formula, symmetry, theory, result
Sc4Pd2ZnIn, #166, DFT (r2SCAN), dNN(Sc–Zn) 2.81 Å; dNN(Sc–Pd) 2.86 Å; dNN(Sc–In) 2.96 Å
Pd9CuSb2, #123, DFT (r2SCAN), dNN(Pd–Cu) 2.73 Å; dNN(Pd–Pd) 2.73 Å; dNN(Pd–Sb) 2.75 Å
Cs3SmEr2S6, #12, r2SCAN+rVV10, dNN(Er–S) 2.74 Å; dNN(Sm–S) 2.81 Å; dNN(Cs–S) 3.42 Å
LaMnInSe3, #62, r2SCAN+rVV10, dNN(Mn–Se) 2.48 Å; dNN(In–Se) 3.01 Å; dNN(La–Se) 3.01 Å